DFT results

Crystal & Symmetry & System & Theory & Remark & Photoluminescence peak energy for radiative recombination of a conduction-band electron with the defect in charge state -1 [eV] \\
\hline
HfZrO4 & P-1 & Zn on Zr's site, an ordered alloy & r2SCAN with HSE06 band edges + a polaron self-interaction correction & a charge may not be stable; such peaks were too low in GaN & 2.88 \\